DFT results

Task: estimate the r2SCAN result for the tetragonal TaMn₄Al₃(110) surface (space group P4/mmm) (8.5 Å thick film).
Answer: WF 4.6 eV

Q: What does r2SCAN give for the orthorhombic Mg₂Y₃Au₃Zn(010) surface (space group Amm2) (13.0 Å thick film)?
A: The WF is 3.4 eV.